Task: estimate the rVV10 result for monoclinic VMo3S7Se in Cm, monoclinic (-3% uniaxial strain parallel to [001]).
Answer: volume 18.3 Å³/atom

Task: estimate the PET-OMat-S (machine-learned potential) result for rhombohedral Sc3Fe2Co6Ni in R-3m, rhombohedral.
Answer: lowest optical phonon at the zone centre (negative if imaginary) 97.20 cm⁻¹

Q: What does DFT-PBEsol give for tetragonal Ga2SSe2 in I4_1md, tetragonal (2 GPa)?
A: The onset of strong absorption (10 per μm) is 2.992 eV, the reflectance at 589 nm is 25.10 %, the refractive index at 589 nm is 3.004, the extinction coefficient at 589 nm is 0.105, the refractive index at 193 nm is 1.841 and the extinction coefficient at 193 nm is 2.388.

Q: What does SevenNet-0 (machine-learned potential) give for Y6ScInN8 in C2/m (-1% biaxial strain in the (001) plane)?
A: The volume is 14.1 Å³/atom.

Task: estimate the DFT-r2SCAN result for Au4CdHgBr8 in Amm2 (remark: doubtful: two programs disagree under PBEsol).
Answer: calculated smallest direct gap 1.771 eV

Q: What does HSE06+D3(BJ) give for orthorhombic Zr2I5Br in Amm2, orthorhombic (remark: doubtful)?
A: The hole mass (harmonic mean over directions) is 0.342 m_e.

Task: estimate the DFT-r2SCAN result for rhombohedral CuTiNS in R-3m, rhombohedral.
Answer: density of states within about 0.2 eV of the Fermi level 0.141 states/eV per atom

Task: estimate the DFT-r2SCAN result for tetragonal ScPt5In2 in I4/mmm, tetragonal ((001)-plane biaxial strain: -1.5%).
Answer: lattice constant a 4.076 Å, lattice constant c 15.92 Å, density 15.69 g/cm³, mean distance to the nearest neighbour 2.813 Å, shortest distance from In to its first shell of neighbours 2.802 Å and longest distance from In to its first shell of neighbours 2.901 Å